gas-phase ion-pair formation e⁻ + TePh2 → TePh⁻ + Ph⁺ + e⁻
functional: PBE0-D3(BJ)//ωB97X-D3(BJ)
remark: not checked against measurements
thermochemical reaction threshold ΔE(0 K): 8.85 eV

gas-phase dissociative ionization e⁻ + SiMe2F(NHSiMe3) → SiMe2(NHSiMe3) + F⁺ + 2 e⁻
functional: CCSD(T)//ωB97X-D3(BJ)
remark: not checked against measurements
thermochemical reaction threshold ΔE(0 K): 24.30 eV

MoCl5⁺ + OH⁻ channel in the electron-impact ion-pair dissociation of gas-phase MoCl5(OH)
functional: CCSD(T)//ωB97X-D3(BJ)
remark: not checked against measurements; some of this molecule's thresholds have a large triples correction
thermochemical reaction threshold ΔE(0 K): 9.42 eV

gas-phase dissociative electron attachment e⁻ + Co(MeCp)(chd) → Co(chd) + MeCp⁻, chd: 1,3-cyclohexadiene
functional: PBE0-D3(BJ)//ωB97X-D3(BJ)
remark: not checked against measurements; the double hybrid and the other functionals disagree; a ground state's spin is unsure
thermochemical reaction threshold ΔE(0 K): 2.42 eV

gas-phase dissociative ionization e⁻ + ZrF2(NMe2) → ZrF2 + NMe2⁺ (rearranged) + 2 e⁻
functional: PBE0-D3(BJ)//ωB97X-D3(BJ)
remark: not checked against measurements; a ground state's spin is unsure
thermochemical reaction threshold ΔE(0 K): 9.92 eV

dissociative ionization of gaseous TaCl5(PH3) to TaCl5⁺ + PH3 + 2e⁻ by electron impact
functional: CCSD(T)//ωB97X-D3(BJ)
remark: not checked against measurements
thermochemical reaction threshold ΔE(0 K): 10.97 eV

gas-phase ion-pair formation e⁻ + SbCl2(SMe) → SbCl2⁻ + SMe⁺ (rearranged) + e⁻
functional: B2GP-PLYP-D3(BJ)//ωB97X-D3(BJ)
remark: not checked against measurements; a ground state's spin is unsure
thermochemical reaction threshold ΔE(0 K): 8.62 eV

gas-phase ion-pair formation e⁻ + ScCl2(NEtMe) → ScCl2⁻ + NEtMe⁺ (rearranged) + e⁻
functional: CCSD(T)//ωB97X-D3(BJ)
remark: not checked against measurements; spin-contaminated
thermochemical reaction threshold ΔE(0 K): 7.76 eV